First-principles data

As measured, WC (α, P-6m2) has a formation enthalpy of -9.67 kcal/mol (298.15 K). At the RPA@r²SCAN level, zincblende WC shows an enthalpy of formation of 0.57 eV per atom.
According to PET-OMat-S (machine-learned potential), Ga2Au2LuMg2 in R-3m has an enthalpy of formation of -0.54 eV per atom.
At the DFT (PBEsol) level, NiPt3MoSi7 in Pmm2 shows an enthalpy of formation of -0.39 eV per atom.
According to DFT (PBEsol), Zn3Fe2Ce in P6/mmm (remark: doubtful) has an enthalpy of formation of -0.07 eV per atom.
At the DFT (PBEsol) level, Fe3LaO4 in Pm-3n (remark: doubtful) shows an enthalpy of formation of -1.60 eV per atom.
According to MS-B86bl, MgGe2 in P6/mmm has an enthalpy of formation of 0.02 eV per atom.
At the PET-OMat-S (machine-learned potential) level, PdCoFe2 in Cmmm shows an enthalpy of formation of 0.01 eV per atom.
At the AM05 level, PdGe in F-43m (remark: doubtful: it includes the strain energy of another functional's geometry) shows an enthalpy of formation of 0.06 eV per atom.